DFT results

Formula; System; Theory; Remark; Result
initially unpassivated, dimerized silicon (100) in the buckled p(2×2) structure, after adsorbing 10.2 chlorine atoms per nm²; removal of one surface atom as SiCl3(g), periodic surface cell, 1.18 nm² in area; HSE06//r²SCAN+rVV10; "not checked against measurements; a rebuilt layer, which a real surface needn't reach; an upper bound"; removal energy (at the easiest site found, with any ligands taken from the surface) 2.36 eV
the reaction Mo((CH3)3CN)(N(CH3)2)2* → Mo(N(CH3)2)2* + (CH3)3CN* on Si-terminated tetragonal MoSi2(112); -; rev-vdW-DF2; the barrier may be far too high, as the path may not begin at the reactant's lowest pose; "Mo-N distance in the transition state (breaking bond) 2.28 Å; magnitude of the transition state's imaginary frequency (rigid slab) 140 cm-1; net Bader charge on the adsorbate in the transition state -1.96 e; zero-point correction to the forward barrier -0.07 eV"